Simulation summary

| Crystal | Symmetry | System | Method | Remark | Result |
|---|---|---|---|---|---|
| V6RuCo | Pm-3 | - | r2SCAN | - | a-axis lattice constant 4.691 Å; crystal density 7.493 g/cm^3; average nearest-neighbour interatomic distance 2.394 Å |
| TiW₂TaCo₈ | P3m1 | - | v2-sregTM | - | net spin moment 0.76 Bohr magnetons per atom |
| Pt2RhCo4Ni | P4/mmm | - | HLE17 | - | mean density of states in a window of roughly ±0.2 eV centred on EF 0.857 states/eV per atom; degree of spin polarisation around EF -70.33 %; maximum local spin moment 1.947 Bohr magnetons |
| CO₂ (carbon dioxide) | Pa-3 | - | r2SCAN+D3(BJ) | - | conduction-band effective mass 0.71 m_e |
| Ba₄BiTe₂Br | I4/mmm | - | MS-B86bl | doubtful | conduction-band effective mass 0.40 m_e |
| Ca₂CdTe₃ | Immm | - | WC | - | mh* (harmonic average over directions) 0.317 m_e |
| ordered Ta₀.₅Nb₀.₅N | Imm2 | +2.4% biaxial strain in the (001) plane | r2SCAN | - | atomic volume 11.2 Å^3/atom |
| Na₃Mn₂AsO₆ | C2/m | - | r2SCAN | - | conduction-band effective mass 0.43 m_e |
| AgInSe₂ (silver indium selenide) | R-3m | - | PBEsol | - | mean density of states in a window of roughly ±0.2 eV centred on EF 0.371 states/eV per atom; average electron speed at the Fermi level 4.723 10⁵ m/s |
| FeTl5Cd | Ama2 | - | r2SCAN | doubtful: it includes the strain energy of another functional's geometry | E_form 0.29 eV/atom |
| Al4SnC2Se | P-6m2 | - | HSE06 | - | computed E_gap 0.00 eV |
| high quartz (silica) | - | - | rigid-ion Morse (force field) | - | energy per atom referenced to the Fd-3m structure -62.10 meV per atom |
| BaCu₄Sb₂ | R-3m | - | r2SCAN | - | atomic volume 20.6 Å^3/atom |
| Cd₅BeS₅Se | Cm | - | PBEsol | - | computed E_gap 1.17 eV |
| CrAlF6 | P4/mmm | P4/mmm order with 67% unlike pairs | r2SCAN+rVV10 | - | atomic volume 12.6 Å^3/atom |
| ZrTaNb6 | Amm2 | - | PBEsol | - | lowest zone-center optical phonon frequency (negative if imaginary) 89.01 cm-1 |